DFT results

crystal, symmetry, system, lab value, method, result
NiB, Cmcm, "(100) surface, 8.7 Å film", -, BLYP, electronic DOS in a window of about ±0.2 eV centered on the Fermi energy 0.396 states/eV per atom
Ti2O3, #167, "(0001) surface, 9.2 Å thick film", "Ti2O3 (R-3c): work function = 3.9 eV (single crystal, (10-12) face, UHV cleaved)", DFT (LDA), vacuum work function 3.45 eV
CuAu-ordered Ga0.5Al0.5As, #115, "tin dopant on a gallium site, site fraction 1/8", -, PET-OMat-S (machine-learned potential), substitution energy 0.85 eV
Ta2BP, #166, "neutral oxygen in an interstitial position, supercell of 28 atoms", -, DFT (r2SCAN), electronic DOS in a window of about ±0.4 eV centered on the Fermi energy 0.329 states/eV per atom
Si4Ge3C, P-43m, "neutral Ge-on-C antisite, 64-atom cell, from the pure elements", -, DFT (PBEsol), E_f -1.56 eV
CdBiS2Br, #12, "(100) surface, 13.3 Å thick film", -, DFT (r2SCAN), IP 5.36 eV
Ge2Al2S5, P-3m1, -, -, rev-vdW-DF2, lattice parameter a 3.619 angstrom; lattice parameter c 15.09 angstrom; density ρ 3.489 g/cc; average nearest-neighbor distance 2.516 angstrom; average spacing between adjacent layers 15.09 angstrom
BaSrO2, P4/mmm, "(110) surface, 10.7 Å film", -, PW91, IP 3.06 eV